crystal	symmetry	case	theory	remark	result
NbZrHfN3	P3m1	(11-20) facet, 7.9 Å thick	r²SCAN	-	density of states within about 0.2 eV of the Fermi energy 0.457 states/eV per atom
CuTi2	I4/mmm	-	r²SCAN	-	density of states within about 0.2 eV of the Fermi energy 0.473 states/eV per atom; average band velocity magnitude at E_F 3.608 10⁵ m/s
orthorhombic NiTiSi	-	(001) facet, 13.9 Å thick	PBEsol	-	density of states within about 0.2 eV of the Fermi energy 0.698 states/eV per atom
Ge2SiC	R3m	(11-20) facet, 7.1 Å thick	PBE	-	density of states within about 0.2 eV of the Fermi energy 0.229 states/eV per atom
VC	-	(001) film, about 8 Å thick	rev-vdW-DF2	-	density of states within about 0.2 eV of the Fermi energy 0.601 states/eV per atom
In6CuAg	C2/m	(110) facet, 7.8 Å thick	PBEsol	-	density of states within about 0.2 eV of the Fermi energy 0.415 states/eV per atom
CdAg2Li	Fm-3m	(110) facet, 4.6 Å thick	PBE	doubtful	density of states within about 0.2 eV of the Fermi energy 0.376 states/eV per atom
titanium monoaluminide (TiAl)	C2/m	(010) facet, 10.2 Å thick	r²SCAN	-	density of states within about 0.2 eV of the Fermi energy 0.653 states/eV per atom
211 MAX phase AlNb2C	-	(11-20) facet, 7.8 Å thick	PBE	-	density of states within about 0.2 eV of the Fermi energy 0.636 states/eV per atom
MoWGe2Si2	C2/m	-	PBEsol	-	density of states within about 0.2 eV of the Fermi energy 0.138 states/eV per atom
Ag3Mg	I4/mmm	(100) facet, 8.2 Å thick	PBEsol	doubtful	density of states within about 0.2 eV of the Fermi energy 0.321 states/eV per atom
Mo2TiSi6	C222	-	r²SCAN	-	density of states within about 0.2 eV of the Fermi energy 0.338 states/eV per atom
MnLiAs	P4/nmm	(100) facet, 3.8 Å thick	PBE	not the ground state	density of states within about 0.2 eV of the Fermi energy 0.723 states/eV per atom; near-E_F spin polarization -17.13 %; maximum local spin moment 2.976 Bohr magnetons
TaW2CN2	Amm2	(010) surface, 4.4 Å film	PBE	-	density of states within about 0.2 eV of the Fermi energy 0.940 states/eV per atom
orthorhombic platinum monosilicide	-	-	PBEsol	-	density of states within about 0.2 eV of the Fermi energy 0.233 states/eV per atom
Al2Cu2AgNi	P4mm	-	PBE	-	density of states within about 0.2 eV of the Fermi energy 0.309 states/eV per atom